Simulation summary

* InGaZnO4 quenched into the amorphous state at 270 K ps⁻¹, O atom (bonded to 1 In, 1 Ga and 1 Zn; 3.59 Å from the defect) at interstitial H (charge +1; as a hydroxyl; nearest metals Ga at 2.3 Å, Zn at 2.5 Å, Zn at 2.6 Å, Ga at 2.6 Å and Zn at 2.8 Å): LAK on r2SCAN geometries (remark: such values missed their lab check; a learned potential made the glass; includes a lasting rearrangement of the glass) quadrupole coupling C_Q of ¹⁷O 4.63 MHz